DFT results

Calculations on NiCo in Pm-3m, cubic with PBEsol yield a volume of 10.5 Å³/atom.